{"compound": "Ti₂W₂C₃", "space_group": "#44", "method": "MS1", "average DOS within approximately ±0.2 eV of the Fermi level [states/eV per atom]": 0.387}
{"compound": "AlAgCu₄", "space_group": "#216", "method": "r²SCAN", "average DOS within approximately ±0.2 eV of the Fermi level [states/eV per atom]": 0.413}